Computed values

1. the reaction Ir(EtCp)* → Ir* + (EtCp)* on Al/Ir-terminated IrAl(110): RPBE//rev-vdW-DF2 (remark: this method puts whole depositions too far uphill) reaction energy for separately adsorbed reactants and products 1.42 eV
2. InGaZnO₄ (amorphous), In atom (bonded to 6 O; 3.66 Å from the defect) at an O vacancy holding one H (charge +1; as H on metal; the missing O was bonded to 1 In, 2 Ga and 1 Zn; nearest metals Ga at 1.8 Å, Zn at 2.1 Å, In at 2.3 Å, Ga at 2.3 Å and Ga at 3.4 Å): HSE06 on r²SCAN geometries (remark: such values missed their lab check, which had only other elements; a learned potential made the glass) ¹¹⁵In quadrupole coupling C_Q (eQV_zz/h) 215 MHz
3. neutral Xe atom interacting with a neutral W atom in vacuum, lowest-energy state found, zero impact parameter, as a function of c.m. collision energy: scalar-relativistic ωB97M-V (remark: not checked against measurements; lacks spin-orbit coupling, which matters here) internuclear separation at closest approach for E = 1 eV 2.482 Å, internuclear separation at closest approach for E = 3 eV 2.187 Å, internuclear separation at closest approach for E = 10 eV 1.884 Å, internuclear separation at closest approach for E = 30 eV 1.603 Å, internuclear separation at closest approach for E = 100 eV 1.292 Å
4. HfO2 (space group Pca21), Sr on Hf's site: DD-RSH-CAM (+2/-1) thermodynamic transition level above the valence band edge 1.52 eV, (+2/-1) thermodynamic transition level below the conduction band edge 5.58 eV, (-1/-2) thermodynamic transition level above the valence band edge 1.83 eV, (-1/-2) thermodynamic transition level below the conduction band edge 5.27 eV